Relaxed structures from a DFT study of an O vacancy near the interface of amorphous SiO2 on monolayer MoS2

They can include metastable forms and reference structures, such as a clean host or a free molecule. Learned potentials proposed many of the starting structures, and made any amorphous part.

A periodic cell (H8Mo16O86S32Si41), relaxed in r2SCAN+rVV10:
183
Lattice="12.6898 0 0 0 10.9897 0 0 0 22.2049" pbc="T T T"
S 0.815 0.014 1.506
S 3.986 0.016 1.5
S 7.16 0.014 1.5
S 10.336 0.007 1.499
S 2.402 2.768 1.499
S 5.58 2.762 1.499
S 8.753 2.757 1.499
S 11.923 2.762 1.496
S 0.82 5.516 1.504
S 3.989 5.506 1.505
S 7.163 5.502 1.505
S 10.341 5.509 1.503
S 2.413 8.256 1.537
S 5.578 8.257 1.503
S 8.754 8.263 1.504
S 11.914 8.251 1.513
Mo 0.82 1.847 3.056
Mo 7.165 1.845 3.057
Mo 10.338 1.842 3.055
Mo 3.991 1.85 3.052
Mo 2.403 4.594 3.064
Mo 5.577 4.589 3.059
Mo 8.756 4.587 3.056
Mo 11.923 4.596 3.054
Mo 0.814 7.34 3.07
Mo 3.998 7.335 3.066
Mo 7.172 7.339 3.053
Mo 10.332 7.338 3.064
Mo 2.405 10.099 3.069
Mo 5.574 10.093 3.059
Mo 8.745 10.085 3.058
Mo 11.92 10.086 3.063
S 0.813 0.022 4.624
S 3.99 0.031 4.613
S 7.16 0.016 4.617
S 10.325 0.006 4.603
S 2.406 2.76 4.616
S 5.578 2.759 4.615
S 8.755 2.756 4.616
S 11.925 2.77 4.597
S 0.813 5.506 4.624
S 3.994 5.503 4.62
S 7.169 5.505 4.612
S 10.334 5.503 4.614
S 2.408 8.26 4.624
S 5.589 8.252 4.604
S 8.744 8.254 4.619
S 11.915 8.255 4.627
H 4.82 8.776 6.874
O 11.144 1.366 7.111
H 11.852 6.735 7.293
O 4.607 9.591 7.339
H 10.773 0.561 7.489
O 10.972 3.967 7.661
H 10.23 8.369 7.707
O 11.029 6.65 7.786
O 9.694 9.179 7.754
O 0.633 2.739 7.912
Si 11.691 2.567 8.039
O 7.189 9.872 8.013
Si 5.647 10.105 8.464
Si 10.829 5.262 8.634
O 5.288 0.666 8.729
Si 8.415 9.096 8.743
O 3.099 2.145 8.86
O 8.025 7.567 9.096
Si 1.545 2.332 9.206
O 9.329 5.307 9.225
O 5.502 3.151 9.445
Si 4.558 1.853 9.526
O 6.615 5.424 9.485
O 11.383 2.241 9.615
O 11.992 5.127 9.747
O 0.913 0.914 9.755
Si 8.038 6.123 9.789
O 5.508 9.277 9.842
O 8.722 9.825 10.15
Si 5.537 4.526 10.288
O 4.055 5.156 10.259
O 1.308 3.462 10.363
O 1.642 6.059 10.426
O 11.182 10.747 10.417
Si 12.132 1.066 10.452
Si 0.578 4.871 10.699
O 3.657 7.669 10.727
O 9.111 1.241 11.14
O 4.393 1.588 11.114
Si 3.122 6.202 11.05
Si 4.517 8.963 11.063
Si 9.687 10.705 11.065
O 3.469 10.175 11.285
O 8.122 6.089 11.406
O 5.87 4.38 11.875
O 12.427 1.479 11.992
O 10.566 5.989 11.98
Si 3.739 0.534 12.146
O 9.144 3.676 12.182
O 0.18 4.992 12.283
O 6.975 2.151 12.404
Si 8.6 2.159 12.377
Si 9.152 5.3 12.362
O 5.447 8.772 12.381
O 0.75 10.086 12.504
O 9.724 10.106 12.576
O 2.352 1.161 12.68
O 3.096 5.949 12.66
O 12.546 7.618 12.718
Si 0.825 0.679 12.886
Si 11.892 6.149 12.889
Si 6.065 3.313 13.071
O 4.764 0.111 13.333
Si 0.699 8.778 13.452
O 7.294 10.351 13.536
Si 5.77 9.844 13.561
O 9.057 1.359 13.732
O 4.664 2.808 13.719
O 2.214 8.226 13.693
Si 8.844 10.726 13.807
O 8.883 5.619 13.912
Si 2.773 6.737 14.038
O 6.906 3.908 14.333
O 0.404 0.885 14.422
O 11.421 6.035 14.437
O 1.603 6.019 14.928
O 4.149 6.831 14.9
O 0.05 9.28 14.867
O 5.514 9.121 14.971
Si 9.919 6.076 15.063
Si 4.081 2.874 15.241
O 2.812 3.841 15.245
O 9.342 10.122 15.202
O 9.332 7.507 15.529
Si 0.291 10.731 15.565
O 3.625 1.417 15.76
Si 4.813 7.96 15.849
Si 6.784 3.705 15.941
Si 1.813 4.831 16.02
O 5.208 3.493 16.232
O 9.961 5.03 16.292
Si 9.226 8.929 16.283
O 7.594 2.375 16.425
O 1.686 10.698 16.366
O 11.81 0.206 16.534
O 0.516 3.961 16.505
O 3.648 8.653 16.733
O 7.41 4.944 16.785
Si 2.701 0.826 16.947
O 5.936 7.389 16.885
O 7.839 9.141 17.112
O 10.497 8.953 17.262
O 2.46 5.457 17.377
Si 8.886 4.93 17.497
O 9.634 1.123 17.581
O 1.87 2.009 17.662
Si 8.389 2.11 17.817
Si 11.187 0.839 17.872
Si 0.631 3.038 17.864
O 3.618 0.044 18.014
Si 6.656 8.397 17.961
Si 3.837 9.437 18.144
O 11.982 2.209 18.224
O 9.004 3.542 18.314
O 9.2 6.166 18.465
O 5.409 9.261 18.573
O 12.646 8.516 18.703
Si 11.136 9.105 18.734
O 7.329 1.496 18.868
Si 2.115 5.257 18.96
O 1.015 4.05 19.071
O 2.698 8.846 19.131
O 11.25 10.706 19.055
O 7.407 7.796 19.265
O 1.463 6.584 19.599
Si 8.889 7.229 19.642
Si 1.28 8.189 19.595
H 7.638 1.058 19.662
O 3.51 4.888 19.692
O 10.093 8.328 19.721
H 3.532 4.861 20.651
O 8.846 6.543 21.101
O 0.899 8.769 21.053
H 8.065 6.037 21.346
H 1.589 8.76 21.727

A periodic cell (H16Mo32O171S64Si82, charge +2), relaxed in HSE06+D3(BJ):
365
Lattice="12.6898 10.9897 0 -12.6898 10.9897 0 0 0 22.2049" pbc="T T T"
S -0.822 2.776 1.523
S 2.348 2.78 1.529
S -5.584 5.524 1.53
S -2.405 5.525 1.525
S 0.763 5.527 1.526
S 3.933 5.516 1.526
S -7.17 8.277 1.535
S -3.994 8.287 1.529
S -0.83 8.274 1.527
S 5.526 8.274 1.524
S 8.703 8.284 1.536
S -11.929 11.02 1.54
S -8.759 11.023 1.535
S -5.586 11.024 1.531
S -2.412 11.021 1.525
S 0.756 11.03 1.526
S 3.93 11.029 1.518
S 7.108 11.025 1.524
S 10.283 11.015 1.529
S -7.165 13.766 1.53
S -3.992 13.766 1.529
S -0.823 13.775 1.526
S 2.345 13.783 1.526
S 5.523 13.775 1.524
S 8.697 13.765 1.523
S -5.578 16.508 1.533
S -2.402 16.518 1.536
S 0.765 16.526 1.537
S 3.931 16.519 1.535
S -0.83 19.26 1.546
S 2.349 8.271 1.551
S 2.357 19.266 1.571
Mo 0.763 1.865 3.067
Mo -3.991 4.607 3.059
Mo -0.824 4.613 3.057
Mo 2.347 4.611 3.068
Mo -5.572 7.359 3.059
Mo -2.414 7.358 3.06
Mo 0.755 7.355 3.066
Mo 3.939 7.35 3.059
Mo 7.116 7.358 3.058
Mo -10.341 10.118 3.084
Mo -7.171 10.113 3.072
Mo -3.999 10.106 3.066
Mo -0.825 10.107 3.063
Mo 2.346 10.118 3.062
Mo 5.516 10.113 3.056
Mo 8.689 10.105 3.067
Mo -8.754 12.857 3.066
Mo -5.579 12.854 3.068
Mo -2.407 12.852 3.065
Mo 0.764 12.858 3.063
Mo 3.934 12.86 3.055
Mo 7.108 12.856 3.062
Mo 10.28 12.851 3.063
Mo -7.169 15.596 3.065
Mo -3.989 15.595 3.067
Mo -0.821 15.605 3.067
Mo 2.349 15.605 3.074
Mo 5.519 15.601 3.066
Mo -2.414 18.347 3.076
Mo 0.757 18.348 3.083
Mo 3.942 18.341 3.079
Mo -0.825 21.095 3.075
S -0.823 2.79 4.584
S 2.349 2.78 4.605
S -5.575 5.525 4.597
S -2.413 5.524 4.593
S 0.755 5.526 4.604
S 3.936 5.524 4.601
S -7.152 8.268 4.591
S -3.996 8.272 4.6
S -0.829 8.273 4.6
S 2.349 8.277 4.594
S 5.526 8.271 4.58
S 8.686 8.274 4.606
S -11.932 11.032 4.616
S -8.753 11.04 4.608
S -5.581 11.025 4.608
S -2.416 11.015 4.591
S 0.761 11.027 4.603
S 3.931 11.037 4.59
S 7.1 11.026 4.599
S 10.268 11.018 4.594
S -7.166 13.769 4.606
S -3.989 13.765 4.607
S -0.818 13.776 4.589
S 2.351 13.767 4.603
S 5.52 13.768 4.6
S 8.697 13.768 4.601
S -5.578 16.515 4.599
S -2.412 16.51 4.605
S 0.759 16.514 4.617
S 3.94 16.511 4.613
S -0.83 19.265 4.618
S 2.352 19.267 4.617
H 4.865 8.882 6.724
H -7.77 8.814 6.763
H -0.902 6.678 7.147
O 11.053 12.394 7.129
O -1.609 12.359 7.161
H -0.87 17.664 7.194
O -8.06 9.532 7.332
O 4.576 9.552 7.35
H -1.85 11.492 7.492
H 10.861 11.516 7.462
O -1.709 3.975 7.678
H -2.47 8.314 7.681
O -2.999 9.125 7.727
O -1.701 14.928 7.717
H -2.496 19.26 7.705
O -1.645 6.649 7.754
O 9.672 9.087 7.755
O -1.642 17.61 7.761
O 0.616 2.706 7.904
O 0.632 13.659 7.943
Si -1.015 2.566 8.046
O 7.16 9.806 7.989
O -5.488 9.873 8.007
Si -1 13.522 8.084
Si -7.035 10.093 8.436
Si 5.631 10.086 8.437
Si -1.849 5.283 8.621
Si -1.834 16.25 8.642
Si -4.269 9.079 8.72
Si 8.397 9.072 8.737
O -7.42 11.641 8.681
O 5.298 11.639 8.719
O -9.602 13.131 8.854
O 3.111 13.12 8.899
O -4.692 7.567 9.106
Si 1.535 2.328 9.192
O -3.333 5.339 9.24
O 8.006 7.575 9.207
Si 1.554 13.304 9.235
O -3.323 16.324 9.257
O -7.192 14.106 9.434
O -6.04 5.386 9.513
Si -8.143 12.811 9.496
Si 4.577 12.819 9.528
O 5.532 14.106 9.491
O -6.029 16.364 9.498
O -1.292 2.253 9.633
O -0.69 5.172 9.745
O -1.271 13.208 9.674
O 0.915 0.92 9.774
Si -4.638 6.127 9.796
O -7.169 9.311 9.84
O 5.48 9.298 9.844
O 0.95 11.897 9.841
O -0.673 16.147 9.759
Si -4.629 17.093 9.827
O -3.921 9.807 10.117
O 8.7 9.905 10.088
O 4.087 5.155 10.21
O 1.305 3.479 10.334
Si -7.137 15.479 10.26
Si 5.567 15.491 10.311
O 4.086 16.106 10.28
O 1.668 6.065 10.423
O 11.172 10.775 10.441
O 1.317 14.456 10.366
O 1.682 17.046 10.427
Si -0.55 1.081 10.47
O -1.47 10.733 10.481
Si -0.527 12.043 10.517
Si 0.584 4.885 10.675
Si 0.606 15.872 10.691
O 3.73 18.622 10.714
O 3.716 7.636 10.826
Si 3.151 6.163 11.02
Si 9.662 10.743 11.03
Si 3.163 17.174 11.043
Si -8.139 8.946 11.051
Si 4.542 8.959 11.077
Si -2.989 10.676 11.061
O -3.576 12.196 11.141
O -8.302 12.522 11.082
O 4.424 12.515 11.118
O 9.102 12.269 11.153
O -9.224 10.118 11.306
O -4.547 6.103 11.417
O 3.473 10.128 11.377
O -4.565 17.02 11.45
O -6.859 15.332 11.861
O 5.894 15.362 11.906
O -0.246 1.47 12.015
O -2.106 6.019 12.002
O -2.117 16.949 12.014
Si -8.947 11.481 12.127
O -0.241 12.427 12.074
O -3.521 3.704 12.224
Si 3.742 11.515 12.16
O -3.514 14.622 12.2
O 0.202 5.011 12.266
O 0.21 15.99 12.275
Si -3.52 5.332 12.378
O -7.203 8.766 12.366
O 5.529 8.812 12.385
O -5.695 13.13 12.416
Si -4.073 13.112 12.375
Si 8.632 13.181 12.402
Si -3.515 16.237 12.383
O 9.643 10.102 12.529
O 7.012 13.16 12.498
O 0.741 21.059 12.527
O 3.114 5.858 12.638
O -2.987 10.064 12.567
O 0.815 10.063 12.599
O -10.323 12.115 12.68
O 2.381 12.151 12.721
O 3.127 16.934 12.654
O -0.102 7.609 12.798
O -0.174 18.604 12.756
Si -0.78 6.141 12.901
Si -11.85 11.649 12.897
Si -0.78 17.116 12.895
Si 0.864 11.652 12.951
Si -6.634 14.274 13.049
Si 6.104 14.34 13.125
O -7.913 11.085 13.313
O 4.762 11.116 13.381
Si 0.761 8.748 13.516
Si 5.8 9.908 13.532
Si 0.695 19.753 13.468
Si -6.914 9.83 13.553
O -5.393 10.337 13.584
O 2.277 8.149 13.732
O 7.303 10.372 13.702
O -3.616 12.313 13.726
O 9.11 12.357 13.741
O -8.019 13.764 13.724
O 2.202 19.188 13.699
Si -3.838 10.696 13.803
Si 8.887 10.749 13.806
O 4.712 13.825 13.792
O -3.78 5.652 13.93
O -3.777 16.536 13.945
Si 2.733 6.624 13.984
Si 2.782 17.71 14.024
O -5.824 14.926 14.308
O 0.438 0.866 14.44
O -1.237 5.995 14.449
O 6.924 14.956 14.39
O -1.234 16.96 14.448
O 0.515 11.833 14.514
O 1.626 5.955 14.947
O 4.159 6.687 14.886
O 1.621 16.961 14.898
O 4.141 17.806 14.907
O 0.071 20.257 14.892
O -7.202 9.11 14.957
O 5.447 9.076 14.95
O 0.213 9.234 14.977
Si -2.733 6.067 15.08
Si -2.727 17.024 15.063
O -3.308 10.1 15.191
O 9.439 10.117 15.168
Si -8.578 13.806 15.246
O 2.891 3.844 15.296
Si 4.138 13.924 15.302
O 2.791 14.762 15.312
Si 5.201 7.646 15.509
O -3.316 18.485 15.451
O -3.277 7.499 15.575
Si 0.45 10.689 15.65
Si 0.306 21.707 15.58
Si -7.882 7.951 15.84
O -9.086 12.376 15.763
O 3.789 12.449 15.9
Si -5.871 14.634 15.9
Si 6.812 14.76 15.992
Si 1.801 15.816 16.021
Si 1.839 4.776 16.055
Si 9.303 8.905 16.206
O -7.427 14.372 16.241
O -2.699 5.021 16.309
Si -3.439 8.931 16.288
O -5.003 13.336 16.334
O 5.226 14.602 16.292
O -11.016 10.694 16.423
O 1.916 10.653 16.393
O -2.711 16.066 16.356
O 0.558 3.901 16.53
O 11.807 11.167 16.537
O 7.568 13.397 16.478
O 0.493 14.973 16.524
O -9.032 8.636 16.745
O -0.638 11.148 16.699
O -5.282 15.897 16.747
O -5.23 4.978 16.853
O 5.892 7.326 16.881
O -6.752 7.377 16.866
O 7.813 9.081 16.92
Si -9.978 11.794 16.976
Si 2.743 11.911 16.979
O -4.845 9.13 17.087
O -2.194 9.01 17.299
O -2.219 19.893 17.282
O 2.448 5.471 17.398
O -2.946 12.133 17.445
O 2.452 16.453 17.363
Si -3.742 4.944 17.539
O 9.644 12.139 17.543
Si -3.827 15.894 17.509
O 1.832 13.017 17.646
O 1.916 1.994 17.72
Si -4.228 13.056 17.741
Si 8.415 13.126 17.836
Si 0.657 2.993 17.901
Si -6.018 8.371 17.936
Si 6.72 8.408 17.869
Si -1.444 11.836 17.912
Si 11.182 11.812 17.864
Si 0.609 14.077 17.889
O -9.021 11.022 18.01
Si -8.835 9.42 18.148
O -0.679 2.165 18.24
O 3.629 11.219 18.21
O -3.643 3.548 18.343
O 5.384 9.291 18.329
O -0.697 13.227 18.281
O -3.691 14.495 18.29
O -3.401 6.159 18.514
O -7.248 9.26 18.549
Si 3.882 9.709 18.485
O -3.639 17.13 18.507
H -5.858 11.775 18.648
O -0.053 19.512 18.737
O -0.054 8.572 18.752
O 2.719 8.718 18.755
Si -1.59 9.146 18.779
Si -1.564 20.075 18.752
O -5.194 12.43 18.863
O 7.389 12.49 18.919
Si 2.111 5.238 18.98
O 11.194 10.688 19.043
Si 2.14 16.282 18.96
O 1.02 4.038 19.091
O -9.99 8.863 19.126
O -1.473 10.738 19.115
O 1.063 15.054 19.085
O -5.263 7.755 19.223
O 7.381 7.904 19.219
H 4.169 15.431 19.348
Si 1.282 8.176 19.544
O 1.461 6.593 19.589
O 1.48 17.594 19.587
Si 1.29 19.195 19.616
O 3.508 4.921 19.713
Si -3.792 7.22 19.671
Si -3.849 18.228 19.666
O -2.624 19.288 19.713
O -2.596 8.332 19.751
H 7.685 12.41 19.826
O 3.511 15.99 19.759
H 3.523 4.691 20.643
O 1.302 8.949 20.934
O -3.871 6.545 21.12
O -3.971 17.611 21.13
O 0.921 19.763 21.069
H -4.703 17.06 21.412
H -4.699 6.199 21.458
H 1.732 8.611 21.736
H 1.567 19.673 21.778

A periodic cell (H16Mo32O171S64Si82, charge +1, net moment 1 μB), relaxed in HSE06+D3(BJ):
365
Lattice="12.6898 10.9897 0 -12.6898 10.9897 0 0 0 22.2049" pbc="T T T"
S -0.826 2.797 1.512
S 2.344 2.801 1.516
S -5.588 5.544 1.52
S -2.408 5.544 1.514
S 0.759 5.547 1.512
S 3.93 5.537 1.513
S -7.174 8.297 1.524
S -3.998 8.306 1.515
S -0.833 8.295 1.511
S 2.345 8.293 1.533
S 5.522 8.296 1.51
S 8.699 8.304 1.523
S -11.932 11.04 1.528
S -8.763 11.043 1.522
S -5.591 11.044 1.518
S -2.416 11.042 1.51
S 7.105 11.046 1.513
S 10.279 11.035 1.518
S 0.753 11.051 1.51
S 3.928 11.05 1.506
S -7.168 13.787 1.517
S -3.996 13.787 1.516
S -0.827 13.796 1.512
S 2.342 13.804 1.513
S 5.52 13.796 1.514
S 8.694 13.786 1.514
S -5.583 16.529 1.52
S -2.407 16.54 1.522
S 0.762 16.548 1.525
S 3.929 16.54 1.525
S -0.833 19.281 1.534
S 2.355 19.286 1.562
Mo -3.994 4.627 3.049
Mo -0.827 4.634 3.046
Mo -5.576 7.379 3.048
Mo -2.417 7.378 3.047
Mo 3.935 7.372 3.044
Mo 7.112 7.379 3.045
Mo -0.829 10.128 3.047
Mo 2.342 10.138 3.046
Mo 5.512 10.134 3.045
Mo 0.76 12.878 3.048
Mo 3.93 12.88 3.043
Mo 0.759 1.886 3.055
Mo 2.343 4.631 3.054
Mo 0.752 7.377 3.05
Mo -10.344 10.139 3.072
Mo -7.174 10.134 3.06
Mo -4.003 10.126 3.051
Mo 8.685 10.125 3.055
Mo -8.757 12.878 3.052
Mo -5.583 12.875 3.055
Mo -2.411 12.873 3.051
Mo 7.104 12.876 3.052
Mo 10.277 12.871 3.053
Mo -7.173 15.617 3.053
Mo -3.993 15.616 3.054
Mo -0.825 15.626 3.054
Mo 2.345 15.625 3.063
Mo 5.516 15.621 3.056
Mo -2.418 18.368 3.064
Mo 0.753 18.369 3.072
Mo 3.939 18.362 3.069
Mo -0.829 21.115 3.064
S -0.825 2.812 4.572
S 2.346 2.802 4.592
S -5.578 5.546 4.587
S -2.414 5.546 4.583
S 0.753 5.548 4.591
S 3.932 5.546 4.588
S -7.155 8.29 4.581
S -3.998 8.293 4.587
S -0.832 8.295 4.585
S 2.345 8.299 4.579
S 5.521 8.291 4.568
S 8.681 8.294 4.594
S -5.584 11.046 4.594
S -2.42 11.036 4.576
S 0.757 11.048 4.588
S 7.096 11.045 4.588
S 10.264 11.038 4.583
S -11.936 11.052 4.605
S -8.757 11.061 4.596
S 3.926 11.057 4.577
S -7.17 13.79 4.593
S -3.993 13.786 4.594
S -0.822 13.797 4.574
S 2.346 13.787 4.59
S 5.516 13.787 4.59
S 8.694 13.788 4.591
S -5.582 16.536 4.586
S -2.416 16.531 4.593
S 0.754 16.534 4.604
S 3.935 16.53 4.603
S -0.835 19.285 4.606
S 2.348 19.288 4.606
H 4.81 8.876 6.745
H -7.782 8.859 6.758
O -1.572 1.402 7.104
O -1.552 12.357 7.121
H -0.809 6.72 7.252
O -8.054 9.596 7.311
O 4.551 9.591 7.331
H -0.823 17.684 7.268
H -1.885 11.529 7.472
H 10.817 11.555 7.464
O -1.687 3.981 7.674
H -2.463 8.317 7.685
O -3.008 9.119 7.717
O 9.648 9.081 7.716
O -1.694 14.933 7.705
H -2.508 19.262 7.689
O -1.611 6.656 7.775
O -1.63 17.612 7.783
O 0.642 2.722 7.91
O 0.649 13.679 7.931
Si -0.989 2.573 8.039
O 7.135 9.778 7.967
O -5.485 9.875 8.009
Si -0.983 13.529 8.063
Si -7.029 10.113 8.44
Si 5.613 10.065 8.444
Si -1.823 5.282 8.632
Si -4.272 9.068 8.718
Si 8.384 9.066 8.717
O -7.39 11.661 8.713
Si -1.832 16.243 8.651
O 5.304 11.617 8.759
O -9.589 13.124 8.87
O 3.119 13.101 8.896
O -4.697 7.553 9.087
Si 1.546 2.322 9.204
O -3.318 5.338 9.225
O 8.026 7.568 9.203
Si 1.562 13.292 9.223
O -3.324 16.311 9.255
O -6.027 5.364 9.493
Si -8.131 12.827 9.524
O -7.195 14.129 9.47
O 5.53 14.096 9.483
O -6.03 16.375 9.531
O -1.288 2.242 9.616
Si 4.579 12.806 9.551
O -1.278 13.194 9.64
O 0.915 0.907 9.757
O -0.666 5.155 9.752
Si -4.631 6.114 9.782
O 5.465 9.234 9.819
O -7.184 9.293 9.818
O 0.94 11.881 9.796
O -0.666 16.123 9.762
Si -4.621 17.093 9.842
O 8.693 9.922 10.047
O -3.922 9.782 10.121
O 4.096 5.165 10.303
Si -7.13 15.495 10.317
Si 5.577 15.48 10.304
O 4.102 16.114 10.275
O 1.309 3.457 10.357
O 11.166 10.763 10.418
O 1.324 14.433 10.364
O 1.69 17.023 10.424
Si -0.551 1.064 10.454
O 1.68 6.044 10.472
O -1.478 10.722 10.453
Si -0.531 12.029 10.484
Si 0.596 4.867 10.705
Si 0.614 15.849 10.695
O 3.713 18.623 10.718
O 3.686 7.65 10.856
Si -8.144 8.943 11.044
Si 9.653 10.738 11.012
Si 3.168 17.166 11.045
Si 3.15 6.176 11.111
Si 4.549 8.955 11.092
Si -2.988 10.663 11.055
O -3.581 12.179 11.131
O 9.11 12.269 11.134
O -8.298 12.528 11.106
O 4.42 12.542 11.143
O -9.217 10.124 11.298
O 3.495 10.152 11.344
O -4.547 6.091 11.401
O -4.536 17.029 11.46
O -6.809 15.329 11.904
O 5.907 15.354 11.897
O -0.247 1.447 11.998
O -2.112 5.995 11.993
O -0.238 12.426 12.031
O -2.097 16.917 12.021
Si -8.945 11.478 12.138
O -3.528 3.69 12.22
Si 3.758 11.508 12.179
O -3.523 14.608 12.177
O 0.183 4.981 12.285
O -7.196 8.764 12.349
O 0.229 15.966 12.28
Si -3.527 5.316 12.369
O 5.539 8.828 12.378
O -5.699 13.1 12.41
Si -4.078 13.099 12.366
Si 8.633 13.161 12.396
Si -3.505 16.221 12.392
O 9.626 10.086 12.5
O 7.013 13.146 12.479
O 0.742 21.038 12.522
O -2.977 10.057 12.563
O 0.789 10.055 12.561
O 3.11 5.897 12.718
O -10.328 12.1 12.681
O 2.375 12.134 12.714
O 3.134 16.925 12.656
O -0.138 7.603 12.759
O -0.16 18.577 12.767
Si -0.789 6.131 12.898
Si -11.855 11.63 12.889
Si 0.855 11.639 12.919
Si -0.765 17.087 12.908
Si -6.612 14.251 13.081
Si 6.103 14.319 13.11
O -7.914 11.069 13.322
O 4.76 11.102 13.394
Si 0.726 8.74 13.488
Si -6.905 9.819 13.545
Si 0.701 19.736 13.472
Si 5.779 9.864 13.605
O -5.385 10.327 13.568
O 2.225 8.168 13.743
O 7.291 10.38 13.691
O -3.61 12.306 13.717
O 9.116 12.333 13.724
O -8.011 13.761 13.742
O 2.213 19.179 13.699
Si -3.831 10.689 13.796
Si 8.868 10.72 13.79
O 4.702 13.818 13.763
O -3.803 5.649 13.915
O -3.75 16.492 13.957
Si 2.789 17.7 14.028
Si 2.767 6.68 14.09
O -5.77 14.837 14.345
O 0.427 0.853 14.428
O -1.261 6.002 14.444
O 6.918 14.925 14.384
O 0.465 11.837 14.47
O -1.212 16.919 14.459
O -7.181 9.087 14.944
O 0.112 9.242 14.921
O 1.625 16.958 14.903
O 4.149 17.795 14.91
O 0.081 20.245 14.894
O 1.601 5.968 14.982
O 4.092 6.77 15.017
O 5.434 9.051 14.977
Si -2.758 6.065 15.068
O 9.466 10.08 15.131
Si -2.708 16.989 15.078
O -3.308 10.097 15.188
O 2.866 3.827 15.301
Si 5.55 7.434 15.263
Si -8.582 13.82 15.261
Si 4.122 13.888 15.271
O 2.801 14.768 15.289
O -3.268 18.453 15.465
O -3.313 7.493 15.564
Si 0.38 10.685 15.598
Si 0.308 21.701 15.575
Si -7.869 7.942 15.837
O -9.071 12.378 15.779
O 3.728 12.417 15.829
Si -5.865 14.601 15.942
Si 6.802 14.713 15.984
Si 1.806 15.8 16.016
Si 1.835 4.784 16.066
Si 9.317 8.887 16.195
O -2.729 5.015 16.293
Si -3.442 8.925 16.282
O 1.834 10.634 16.344
O -7.434 14.387 16.256
O 5.219 14.529 16.279
O -11.007 10.691 16.408
O -5.045 13.28 16.416
O -2.687 16.019 16.365
O 0.549 3.903 16.545
O 11.816 11.173 16.532
O 7.579 13.363 16.465
O 0.506 14.943 16.517
O -0.71 11.158 16.642
O -9.019 8.638 16.733
O -5.249 15.848 16.781
O -5.259 4.938 16.852
O 5.934 7.302 16.859
O -6.742 7.376 16.872
O 7.859 9.083 16.924
Si 2.711 11.855 16.923
Si -9.979 11.794 16.976
O -4.842 9.138 17.087
O -2.189 8.979 17.284
O -2.181 19.894 17.256
O 2.459 5.42 17.431
O 2.455 16.433 17.361
Si -3.765 4.919 17.526
O -2.978 12.083 17.521
Si -3.794 15.86 17.53
O 9.645 12.104 17.566
O 1.84 12.975 17.637
O 1.903 1.981 17.725
Si 6.726 8.348 17.802
Si -4.244 13.031 17.811
Si 8.416 13.096 17.83
Si 0.649 2.99 17.906
Si -6.01 8.378 17.938
Si -1.452 11.808 17.91
Si 11.191 11.796 17.869
Si 0.621 14.036 17.876
O -9.033 11.013 18.019
Si -8.832 9.413 18.143
O 3.623 11.127 18.096
O -0.687 2.158 18.247
O -3.642 3.523 18.325
O 5.434 9.274 18.343
O -0.693 13.197 18.27
O -3.661 14.464 18.322
Si 3.916 9.616 18.353
O -3.431 6.132 18.506
O -3.575 17.087 18.528
O 2.735 8.644 18.648
O -7.247 9.26 18.551
O -0.032 8.51 18.71
H -5.929 11.853 18.739
O -0.033 19.483 18.721
Si -1.545 20.056 18.73
Si -1.556 9.102 18.753
O 7.374 12.485 18.91
Si 2.119 5.199 19.003
O 11.231 10.666 19.041
O -5.195 12.426 18.961
Si 2.144 16.248 18.956
O 1.006 4.015 19.115
O -9.976 8.831 19.12
O -1.418 10.691 19.097
O 1.073 15.017 19.074
O -5.25 7.769 19.226
O 7.414 7.876 19.172
H 4.143 15.343 19.37
Si 1.331 8.146 19.481
O 1.488 6.564 19.618
O 1.495 17.562 19.591
Si -3.837 18.222 19.641
Si 1.301 19.164 19.604
Si -3.784 7.209 19.658
O -2.566 8.296 19.733
O -2.598 19.273 19.696
O 3.497 4.848 19.76
H 7.695 12.285 19.789
O 3.515 15.951 19.757
H 3.489 4.658 20.698
O 1.369 8.97 20.849
O -3.866 6.549 21.117
O -3.968 17.63 21.123
O 0.932 19.736 21.058
H -4.692 6.175 21.431
H -4.714 17.083 21.372
H 1.778 8.629 21.657
H 1.586 19.657 21.761
